formula	space group	theory	result
monoclinic NaMoF$_{4}$	P2$_{1}$/c	r2SCAN meta-GGA	density 3.88 g/cm³; energy above competing phases 2 meV/atom; cohesive energy 4.46 eV/atom
tetragonal BaCaTc$_{2}$O$_{6}$	I4/mcm	r2SCAN meta-GGA	energy of formation -2.37 eV/atom
rhombohedral Co$_{2}$As$_{3}$S$_{3}$	R3	r2SCAN meta-GGA	volume 16.6 Å³/atom
K4V7SbO20	Pm	r2SCAN+U	energy of formation -2.33 eV/atom